Computed values

ZnCN₂ in #166 was studied in r2SCAN+rVV10, where its shear modulus equals 31 GPa and its Young modulus equals 87 GPa.